RPBE run on W (bcc) sigma-5 (310)[001] symmetric tilt boundary containing N, Γ = 1/0.79 atoms/nm² (remark: the same calculation in r2SCAN missed its lab check) finished: segregation energy from an interstitial site in bulk W (negative if bound) (most stable site) = -2.27 eV